## orthorhombic SrNiNpS₃ in Cmcm
r2SCAN meta-GGA results
local magnetic moment on Ni: -0.41 μB
local magnetic moment on Np: 3.18 μB